{"compound": "amorphous In-Ga oxide (In:Ga = 1:1)", "system": "In atom (bonded to 5 O; 3.31 Å from the defect) at interstitial H (charge -1; as a hydroxyl; nearest metals In at 2.7 Å, In at 2.7 Å, Ga at 2.9 Å, In at 3.0 Å and In at 3.0 Å)", "method": "r²SCAN", "remark": "not checked against measurements; a learned potential made the glass; metals trap two of the electrons, and in HSE06 such forms are almost never as stable as charge +1; without the cell's charged background, about 0.2 eV higher per unit of positive charge; with the core hole its sign may differ", "initial-state In 1s binding energy relative to the average for indium in the defect-free film [eV]": -0.20, "initial-state chemical shift of the In 1s XPS binding energy from the same atom's defect-free value [eV]": -0.11}
{"compound": "clean GaAs(001)-β2(2×4)", "system": "reaction SiH4(g) → SiH3* + H* (dissociative adsorption) at the two atoms of one dimer (bare As and bare As), the dimer is a top one, 2.55 nm² cell", "method": "r²SCAN+rVV10", "r(Si-As), bond formed, in the product geometry [angstrom]": 2.35, "r(H-As), bond formed, in the product geometry [angstrom]": 1.52}
{"compound": "gas-phase ion-pair formation e⁻ + ZrCl3(NHtBu) → ZrCl2(NHtBu)⁺ (rearranged) + Cl⁻ + e⁻", "method": "PBE0-D3(BJ)//ωB97X-D3(BJ)", "remark": "not checked against measurements", "E_th (thermochemical, 0 K) [eV]": 8.00}
{"compound": "Mn at the coincidence interface of Cu(111) with Ta-terminated trigonal Ta2N(0001)", "system": "one solute atom per 0.72 nm², matched at 13:9 surface cells, rotated by 13.9°, Ta2N strained by -1.2% and -1.2%", "method": "GGA-PBEsol", "remark": "the same calculation in r2SCAN missed its lab check; an idealized interface, with no sites tried inside the Ta2N; the conductor would break within itself first", "Rice-Wang change in cleavage work per impurity atom (negative when embrittling), impurity left on the Cu side of the cleaved interface [eV]": 0.15}
{"compound": "clean Ru(0001) surface", "system": "(benzene)(1,3-cyclohexadiene)ruthenium adsorbed on a full inhibitor layer of aniline (bound by aniline → C6H6N* + ½ H2; 1.9 per nm²), less one molecule per cell,, 1.57 nm² surface unit cell, gas-phase pressure of 10 Pa", "method": "transition-state theory on rev-vdW-DF2//r²SCAN+rVV10", "remark": "not checked against measurements; with estimated vibrations", "log₁₀ of the equilibrium fractional surface coverage of the undissociated molecule at 250 °C, reactions excluded": 0.0}
{"compound": "amorphous In-Ga-Zn oxide (In:Ga:Zn = 1:4:1)", "system": "In atom (neighbours O at 2.07, 2.08, 2.09, 2.10 and 2.29 Å; nearest metal Ga at 3.05 Å; 6.28 Å from the defect) at an O vacancy holding one H (charge 0; as H on metal; the missing O was bonded to 1 In, 1 Ga and 2 Zn; nearest metals Zn at 1.7 Å, Zn at 1.9 Å, Ga at 2.2 Å, In at 2.4 Å and Ga at 3.5 Å)", "method": "HSE06 on r²SCAN geometries", "remark": "a learned potential made the glass; this form is never the stable one in HSE06", "s-channel spin population in the atom's projector augmented-wave sphere [electrons]": 0.003, "p contribution to the atom's net spin in its projector augmented-wave (PAW) sphere [electrons]": 0.002, "d spin density integrated over the atom's PAW sphere [electrons]": 0.001}
{"compound": "Ir(111)-(2×2) with 0.25 ML of O in fcc sites", "system": "C atom (in C2F3O2; bonded to 3 F and C) of reacted CF3COOH (split into C2F3O2 (on Ir) and H (on O)), adsorbate coverage of 0.98 per nm²", "method": "r²SCAN on r²SCAN+rVV10 geometries", "remark": "other products may be lower", "ground-state q_Bader(C) [e]": 1.93, "atoms-in-molecules (AIM) charge on C with the core vacancy present and its charge counted [e]": 0.90, "adsorbate Bader electron gain in the core-hole state (overstates charge transfer)": 0.58}
{"compound": "amorphous HfO2 on amorphous SiO2", "system": "regular Hf atom (as a self-trapping site) (charge -1; spin moment 1 μB; 2.0 Å into the amorphous HfO2 from the interface; nearest its centre are Hf at 0.0 Å, O at 2.1 Å and O at 2.1 Å) in a stack", "method": "PBEsol on HSE06 geometries", "remark": "atoms' shifts narrowly missed their lab check; one small model of the interface; includes a wider rearrangement of the stack", "defect-induced Si 2p BE shift in the initial-state approximation (one atom, 3.4 Å from the defect center) [eV]": 0.05, "defect-induced O 1s BE shift in the initial-state approximation (one atom, 3.4 Å from the defect center) [eV]": -0.26, "defect-induced Hf 4f BE shift in the initial-state approximation (one atom, 3.5 Å from the defect center) [eV]": -0.32, "defect-induced O 1s BE shift in the initial-state approximation (one atom, 3.5 Å from the defect center) [eV]": -0.16, "defect-induced O 1s BE shift in the initial-state approximation (one atom, 3.7 Å from the defect center) [eV]": -0.18}